First-principles data

| compound | space group | functional | mean distance from Te to its 4 nearest neighbours [Å] |
|---|---|---|---|
| CdZnMg<sub>2</sub>TeSe<sub>3</sub> | Cm | r2SCAN | 2.718 |